First-principles data

| compound | symmetry | system | method | remark | result | experiment |
|---|---|---|---|---|---|---|
| AuPd2In | P4/mmm | - | PET-MAD-S 1.6 (machine-learned potential) | - | lowest zone-center optical phonon frequency (negative if imaginary) 84.28 cm⁻¹ | - |
| Ru₅CoTa₂ | I4/mmm, no. 139 | - | r2SCAN | - | volume 14 Å³ per atom | - |
| SnSrC | P4/nmm, no. 129 | - | HSE06 | - | computed VBM–CBM gap 0.0 eV | - |
| CaMn2O8 | P-3m1 | - | r2SCAN+D3(BJ) | - | lowest zone-center optical phonon frequency (negative if imaginary) 54.57 cm⁻¹ | - |
| Fe₄TiS₄ | I4/m, no. 87 | - | PET-OMat-S (machine-learned potential) | - | isotropic shear modulus μ (Hill approximation) 28.93 GPa; VRH Young's modulus 77.15 GPa; C11 112.5 GPa; C12 73.86 GPa; C13 56.41 GPa; C33 100.5 GPa | - |
| 15R-ZnS | - | [11̄00] axis strained uniaxially by -4.5% | optB86b-vdW+U | - | computed VBM–CBM gap 2.3 eV | unstrained ZnS (β, zincblende, F-43m): band gap 3.84 eV |
| KHg2AlS4 | I222 | - | r2SCAN | - | ΔHf -0.9 eV per atom | - |
| Ca₄LiB₃N₆ | Im3̄m, no. 229 | at the lattice parameters of LiSr₄B₃N₆ | r2SCAN | doubtful: two programs disagree under PBEsol | lowest zone-center optical phonon frequency (negative if imaginary) 34.54 cm⁻¹ | - |